Computed values

Within r2SCAN, Sc$_{2}$NiGe (P2$_{1}$/m, monoclinic) is found to have a shear modulus of 56 GPa and a Young's modulus (Y) of 143 GPa.

Within r2SCAN, Tb2Se3 (Pnma) is found to have a shear modulus of 38 GPa and a Young's modulus (Y) of 98 GPa.

Within r2SCAN+rVV10, K$_{2}$Ti$_{4}$O$_{9}$ (C2/m, monoclinic) is found to have a shear modulus of 41 GPa and a Young's modulus (Y) of 106 GPa.

Li4Mn3V3W2O16 (Cm) was studied in r2SCAN+U, where its shear modulus equals 62 GPa and its Young's modulus (Y) equals 156 GPa.

chalcopyrite LiInTe$_{2}$ was studied in r2SCAN+rVV10, where its shear modulus equals 12 GPa and its Young's modulus (Y) equals 30 GPa.

NaCl-type PaN was studied in r2SCAN+rVV10, where its shear modulus equals 102 GPa and its Young's modulus (Y) equals 268 GPa.

MnFe2B4 (Immm) was studied in r2SCAN, where its shear modulus equals 170 GPa and its Young's modulus (Y) equals 411 GPa.

Within r2SCAN, YNiGe (Pnma, orthorhombic) is found to have a shear modulus of 63 GPa and a Young's modulus (Y) of 160 GPa.

Within r2SCAN+U, Na$_{2}$Cu$_{5}$Ge$_{4}$O$_{14}$ (P$\bar{1}$, triclinic) is found to have a shear modulus of 32 GPa and a Young's modulus (Y) of 81 GPa.

Within r2SCAN, Hf$_{3}$ZrBN$_{3}$ (Pm$\bar{3}$m, cubic) is found to have a shear modulus of 175 GPa and a Young's modulus (Y) of 425 GPa.

Within r2SCAN, PrAuSn (P6$_{3}$mc, hexagonal) is found to have a shear modulus of 42 GPa and a Young's modulus (Y) of 107 GPa.

Within r2SCAN, HfPtGe (Pnma, orthorhombic) is found to have a shear modulus of 87 GPa and a Young's modulus (Y) of 227 GPa.

Ca2RuIrO6 (C2/m) was studied in r2SCAN, where its shear modulus equals 87 GPa and its Young's modulus (Y) equals 224 GPa.

Within r2SCAN+U, NiVO3 (P-1) is found to have a shear modulus of 92 GPa and a Young's modulus (Y) of 238 GPa.

Within r2SCAN, Y$_{2}$Zr$_{2}$N$_{3}$ (R$\bar{3}$m, rhombohedral) is found to have a shear modulus of 52 GPa and a Young's modulus (Y) of 140 GPa.

CaAg2 (Imma) was studied in r2SCAN, where its shear modulus equals 17 GPa and its Young's modulus (Y) equals 47 GPa.